compound & space group & functional & result & experiment \\
\hline
GdBi2O4Br & P4/mmm & r2SCAN and HSE06 & ion-clamped dielectric constant 5.19; ε_0 − ε_∞ 20.1; refractive index 2.28; Δn 0.164; reflectivity below the band gap 0.152; high-frequency polarizability α_∞ 19.7 Å³ per formula unit & - \\
Sr2BiSbO6 & C2/m & HSE06 hybrid DFT & ion-clamped dielectric constant 4.39; refractive index 2.10; Δn 0.049; reflectivity below the band gap 0.125; high-frequency polarizability α_∞ 18.7 Å³ per formula unit & - \\
SrGe2O5 & P-1 & r2SCAN meta-GGA & ion-clamped dielectric constant 3.59; ε_0 − ε_∞ 8.25; refractive index 1.89; Δn 0.054; reflectivity below the band gap 0.095; high-frequency polarizability α_∞ 10.6 Å³ per formula unit & - \\
BaAl2Cl8 & P2/c & r2SCAN and r2SCAN+rVV10 & ion-clamped dielectric constant 2.52; ε_0 − ε_∞ 2.43; refractive index 1.59; Δn 0.037; reflectivity below the band gap 0.052; high-frequency polarizability α_∞ 26.1 Å³ per formula unit & - \\
GaRuF6 & R-3 & r2SCAN and HSE06 & ion-clamped dielectric constant 2.59; ε_0 − ε_∞ 2.86; refractive index 1.61; Δn 0.017; reflectivity below the band gap 0.054; high-frequency polarizability α_∞ 7.85 Å³ per formula unit & - \\
Ca2LaAgSe4 & P2/m & HSE06 hybrid DFT & ion-clamped dielectric constant 6.00; refractive index 2.45; Δn 0.041; reflectivity below the band gap 0.177; high-frequency polarizability α_∞ 31.1 Å³ per formula unit & - \\
BaGa4O7 & C2/c & HSE06 hybrid DFT & ion-clamped dielectric constant 3.00; refractive index 1.73; Δn 0.039; reflectivity below the band gap 0.072; high-frequency polarizability α_∞ 17.2 Å³ per formula unit & - \\
CaAl2Ge2O8 & P-3 & HSE06 hybrid DFT & ion-clamped dielectric constant 2.62; refractive index 1.62; Δn 0.002; reflectivity below the band gap 0.056; high-frequency polarizability α_∞ 14.9 Å³ per formula unit & CaAl2Ge2O8 (phase not stated): refractive index 1.647 (at 589 nm, greatest principal value) \\
ZnO & - & HSE06 hybrid DFT & ion-clamped dielectric constant 3.73; refractive index 1.93; Δn 0.016; reflectivity below the band gap 0.101; high-frequency polarizability α_∞ 2.69 Å³ per formula unit & electronic permittivity 3.7 (wurtzite, 298 K), refractive index 2.029 (at 589 nm), size of the birefringence 0.016 (zincite, at 589 nm, uniaxial positive) \\
SrCaAl4O8 & Imm2 & HSE06 hybrid DFT & ion-clamped dielectric constant 2.77; refractive index 1.66; Δn 0.018; reflectivity below the band gap 0.062; high-frequency polarizability α_∞ 15.7 Å³ per formula unit & - \\
TlFeBr4 & Pnna & HSE06 hybrid DFT & ion-clamped dielectric constant 4.04; refractive index 2.01; Δn 0.128; reflectivity below the band gap 0.113; high-frequency polarizability α_∞ 23.6 Å³ per formula unit & - \\
YbI2 & P-3m1 & HSE06 hybrid DFT & ion-clamped dielectric constant 3.87; refractive index 1.97; Δn 0.110; reflectivity below the band gap 0.106; high-frequency polarizability α_∞ 13.7 Å³ per formula unit & - \\
BaCdP2O7 & P-1 & HSE06 hybrid DFT & ion-clamped dielectric constant 2.82; refractive index 1.68; Δn 0.020; reflectivity below the band gap 0.064; high-frequency polarizability α_∞ 13.5 Å³ per formula unit & - \\
In2Sn2O7 & Fd-3m & r2SCAN meta-GGA & ion-clamped dielectric constant 4.56; ε_0 − ε_∞ 21.9; refractive index 2.14; Δn 0.000; reflectivity below the band gap 0.131; high-frequency polarizability α_∞ 17.4 Å³ per formula unit & - \\
BaB2S4 & Cc & HSE06 hybrid DFT & ion-clamped dielectric constant 4.38; refractive index 2.09; Δn 0.153; reflectivity below the band gap 0.125; high-frequency polarizability α_∞ 19.2 Å³ per formula unit & - \\
PtSnS4 & P2/m & r2SCAN and r2SCAN+rVV10 & ion-clamped dielectric constant 9.33; ε_0 − ε_∞ 4.01; refractive index 3.05; Δn 0.771; reflectivity below the band gap 0.257; high-frequency polarizability α_∞ 22.0 Å³ per formula unit & - \\